Computed values

[HSE06 on r2SCAN geometries] amorphous InGaZnO4, O atom (bonded to 1 In, 1 Ga and 1 Zn; 2.73 Å from the defect) at an O vacancy (charge +2; the missing O was bonded to 2 In and 1 Zn; nearest metals In at 2.0 Å, In at 2.1 Å, Zn at 2.8 Å, Zn at 3.5 Å and Ga at 3.6 Å) (remark: such values missed their lab check; a learned potential made the glass; includes a lasting rearrangement of the glass; the sign means little, as η is near 1): ¹⁷O quadrupole coupling C_Q (eQV_zz/h) = 3.52 MHz